DFT results

r2SCAN+rVV10//rev-vdW-DF2 run on I-precovered Rh(111) (2.5 I per nm²) with adsorbed Rh(CO)2, 1.57 nm² of surface per periodic cell (remark: the same calculation in rev-vdW-DF2 missed its lab check on clean surfaces; a ligand is bound by another atom than usual; the slab's lower magnetic state isn't used) finished: reaction energy to form it from solid rhodium and gaseous CH4, H2O and H2 = 2.74 eV